DFT results

Q: What does B3LYP-D4/C-PCM with 12 explicit outer waters give for the aqueous [CoF3(OH)(H2O)2]⁻ ion (octahedral, S = 0) (remark: a species may have a lower form; a structure keeps a stray imaginary mode)?
A: The mean bond length from Co to F is 1.872 Å, the mean bond length from Co to hydroxide is 1.879 Å, the mean bond length from Co to water is 1.957 Å, the number of hydrogen bonds donated to the outer waters is 5 and the number of hydrogen bonds accepted from the outer waters is 8.